Computed values

Mn_Mo in Mo(110) (site depth 4.4 Å) by rev-vdW-DF2 => h_Mn above the clean-surface top atomic plane -4.40 Å, Mn offset from the lattice site 0.03 Å, nearest Mn–Mo separation 2.70 Å, Bader net atomic charge Q(Mn) 0.06 e, change in the slab's magnetic moment 2.3 μB, maximum displacement of the host atoms 0.05 Å